We ran mBEEF on Al1 Bi2 Ga1 O6 (Pcc2, no. 27) (remark: doubtful: it includes the strain energy of another functional's geometry) and found that its energy of mixing ΔE_mix (reference states: BiGaO3 and BiAlO3, both in space group Pcca) is 1.808 meV per atom.